{"compound": "ordered PbHf0.5Zr0.5O3", "space_group": "No. 1", "method": "SevenNet-0 (machine-learned potential)", "remark": "doubtful: the cells may differ in a second way, such as a distortion that only some of them made, so their differences needn't come from the stated change", "ΔE_mix vs. Cm PbZrO3 and Cm PbHfO3 [meV per atom]": -1.818}